Formula  Symmetry  System  Theory  Remark  E_surf with the bulk solid and H2 molecules as reference states [J/m2]
diamond cubic elemental silicon  -  (001) face, H-passivated thin film, t = 8.2 Å  SevenNet-l3i5 (machine-learned potential)  -  0.464
Sn2SiGe3  Cm  (010) surface, 8.4 Å film, hydrogen-capped  PBEsol+D3(BJ)  doubtful: it includes the strain energy of another functional's geometry  0.552
SnSi2Ge3  Imm2  (010) surface, 6.1 Å film, hydrogen-capped  DFT (PBEsol)  -  0.266
diamond (carbon)  -  (111) face, H-passivated thin film, t = 4.1 Å  DFT (PBEsol)  -  -0.912
diamond-cubic Ge  Fd-3m  (111) surface, 10.0 Å film, hydrogen-capped  DFT (PBEsol)  doubtful: it includes the strain energy of another functional's geometry  0.275
zinc blende SiGe  -  (110) face, H-passivated thin film, t = 5.9 Å  r2SCAN+rVV10  doubtful: it includes the strain energy of another functional's geometry  0.338
4H-carborundum  -  (10-10) face, H-passivated thin film, t = 10.7 Å  PBE+D4  doubtful: it includes the strain energy of another functional's geometry  0.233
SnSi3  Fmm2  (010) surface, 9.7 Å film, hydrogen-capped  DFT (PBE)  -  0.278